According to LDA on r²SCAN+rVV10 geometries, a polar o-phase (Pca21) Hf0.5Zr0.5O2 (001) film with 6 layers of metal ions and vacuum on both sides (polar axis c, Hf and Zr in alternate planes, 1×2 cell, with 2 × (OH⁻ added on the positive face and H⁺ added on the negative face), doped with 1 La for Hf and 1 interstitial H per 53 Å² cell, dopants in the middle layers) (remark: not checked against measurements; includes a lasting rearrangement of the host; sensitive to the arrangement of H; its sign can depend on which middle layer the dopants took) has a change on doping in the vacuum-level step (polarization's positive face minus polarization's negative face) of -0.99 eV.

At the PBEsol on r²SCAN+rVV10 geometries level, a polar o-phase (Pca21) HfO2 (001) film with 6 layers of metal ions and vacuum on both sides (polar axis c, 1×2 cell, with 2 × (OH⁻ added on the positive face and H⁺ added on the negative face), doped with 1 Zr for Hf per 52 Å² cell, dopants in the outermost cation layer at the polarization's negative face) (remark: not checked against measurements; sensitive to the arrangement of H) shows a change on doping in the vacuum-level step (polarization's positive face minus polarization's negative face) of 0.02 eV.

At the PBEsol on r²SCAN+rVV10 geometries level, a free-standing (001) film of 6 cation layers cut from polar orthorhombic (Pca21) HfO2 (polar axis c, 1×2 cell, with 2 × (OH⁻ added on the positive face and H⁺ added on the negative face), doped with 1 La for Hf and 1 F for O per 52 Å² cell, dopants in the outermost cation layer at the polarization's positive face) (remark: not checked against measurements; sensitive to the arrangement of H) shows a change on doping in the vacuum-level step (polarization's positive face minus polarization's negative face) of 0.04 eV.

According to PBEsol on r²SCAN+rVV10 geometries, a free-standing (100) film of 6 cation layers cut from polar orthorhombic (Pca21) Hf0.5Zr0.5O2 (polar axis c, Hf and Zr in alternate planes, 1×2 cell, bare, doped with 1 Ti for Hf per 51 Å² cell, dopants in the middle layers) (remark: not checked against measurements; the doped film is only metastable; its sign can depend on which middle layer the dopants took) has a change on doping in the vacuum-level step (face with the higher vacuum level before doping minus face with the lower vacuum level before doping) of -0.01 eV.

At the PBEsol on r²SCAN+rVV10 geometries level, a polar o-phase (Pca21) HfO2 (001) film with 6 layers of metal ions and vacuum on both sides (polar axis c, 1×2 cell, with 2 × (OH⁻ added on the positive face and H⁺ added on the negative face), doped with 1 Be for Hf and 1 O vacancy per 52 Å² cell, dopants in the middle layers) (remark: not checked against measurements; the doped film is only metastable; sensitive to the arrangement of H; its sign can depend on which middle layer the dopants took) shows a change on doping in the vacuum-level step (polarization's positive face minus polarization's negative face) of 0.47 eV.

At the PBEsol on r²SCAN+rVV10 geometries level, a polar o-phase (Pca21) HfO2 (001) film with 6 layers of metal ions and vacuum on both sides (polar axis c, 1×2 cell, with 2 × (OH⁻ added on the positive face and H⁺ added on the negative face), doped with 2 Dy for Hf and 1 O vacancy per 52 Å² cell, dopants in the outermost cation layer at the polarization's negative face) (remark: not checked against measurements; sensitive to the arrangement of H) shows a change on doping in the vacuum-level step (polarization's positive face minus polarization's negative face) of -0.13 eV.

According to LDA on r²SCAN+rVV10 geometries, a polar o-phase (Pca21) ZrO2 (001) film with 6 layers of metal ions and vacuum on both sides (polar axis c, 1×2 cell, with 2 × (OH⁻ added on the positive face and H⁺ added on the negative face), doped with 2 Al for Zr and 1 O vacancy per 53 Å² cell, dopants in the outermost cation layer at the polarization's positive face) (remark: not checked against measurements; includes a lasting rearrangement of the host; sensitive to the arrangement of H) has a change on doping in the vacuum-level step (polarization's positive face minus polarization's negative face) of -0.02 eV.

According to r²SCAN on r²SCAN+rVV10 geometries, a free-standing (001) film of 6 cation layers cut from polar orthorhombic (Pca21) HfO2 (polar axis c, 1×2 cell, with 2 × (OH⁻ added on the positive face and H⁺ added on the negative face), doped with 1 Ca for Hf and 1 O vacancy per 52 Å² cell, dopants in the middle layers) (remark: not checked against measurements; sensitive to the arrangement of H; its sign can depend on which middle layer the dopants took) has a change on doping in the vacuum-level step (polarization's positive face minus polarization's negative face) of -1.44 eV.

At the PBEsol on r²SCAN+rVV10 geometries level, a free-standing (100) film of 6 cation layers cut from polar orthorhombic (Pca21) Hf0.5Zr0.5O2 (polar axis c, Hf and Zr in alternate planes, 1×2 cell, bare, doped with 1 Sr for Hf and 1 O vacancy per 51 Å² cell, dopants in the middle layers) (remark: not checked against measurements; its sign can depend on which middle layer the dopants took) shows a change on doping in the vacuum-level step (face with the higher vacuum level before doping minus face with the lower vacuum level before doping) of -0.56 eV.

According to r²SCAN on r²SCAN+rVV10 geometries, a free-standing (001) film of 6 cation layers cut from polar orthorhombic (Pca21) HfO2 (polar axis c, 1×2 cell, with 2 × (OH⁻ added on the positive face and H⁺ added on the negative face), doped with 1 Mg for Hf and 1 O vacancy per 52 Å² cell, dopants in the middle layers) (remark: not checked against measurements; the doped film is only metastable; sensitive to the arrangement of H; its sign can depend on which middle layer the dopants took) has a change on doping in the vacuum-level step (polarization's positive face minus polarization's negative face) of -0.02 eV.

According to PBEsol on r²SCAN+rVV10 geometries, a free-standing (001) film of 6 cation layers cut from polar orthorhombic (Pca21) ZrO2 (polar axis c, 1×2 cell, with 2 × (OH⁻ added on the positive face and H⁺ added on the negative face), doped with 1 Sr for Zr and 1 O vacancy per 53 Å² cell, dopants in the outermost cation layer at the polarization's positive face) (remark: not checked against measurements; sensitive to the arrangement of H) has a change on doping in the vacuum-level step (polarization's positive face minus polarization's negative face) of 0.52 eV.

According to r²SCAN on r²SCAN+rVV10 geometries, a polar o-phase (Pca21) HfO2 (001) film with 6 layers of metal ions and vacuum on both sides (polar axis c, 1×2 cell, with 2 × (OH⁻ added on the positive face and H⁺ added on the negative face), doped with 1 Y for Hf and 1 interstitial H per 52 Å² cell, dopants in the outermost cation layer at the polarization's negative face) (remark: not checked against measurements; sensitive to the arrangement of H) has a change on doping in the vacuum-level step (polarization's positive face minus polarization's negative face) of 0.17 eV.